Calculated properties

Task: estimate the r²SCAN result for V5IrSi2 (vanadium iridium silicide) [P-4m2].
Answer: net magnetization 0.00 Bohr magnetons per atom

Q: What does r²SCAN give for La2CdGeO6 [R-3]?
A: The net magnetization is 0.00 Bohr magnetons per atom.

Q: What does r²SCAN give for Ba2FeP2F [P-4m2]?
A: The net magnetization is 0.00 Bohr magnetons per atom.

Task: estimate the GGA-PBE result for H2Si2CO3 [C2].
Answer: net magnetization 0.00 Bohr magnetons per atom

Q: What does r²SCAN give for the Sr-Ag-In compound SrAg3In2 [P6/mmm]?
A: The net magnetization is 0.00 Bohr magnetons per atom.

Q: What does r2SCAN+rVV10 give for hexagonal CuCsCl3 [P6122]?
A: The net magnetization is 0.00 Bohr magnetons per atom.

Q: What does r2SCAN+rVV10 give for WTe (tungsten telluride) [P63/m]?
A: The net magnetization is 0.00 Bohr magnetons per atom.

Q: What does GGA-PBE give for LaMg3 [Fm-3m]?
A: The net magnetization is 0.00 Bohr magnetons per atom.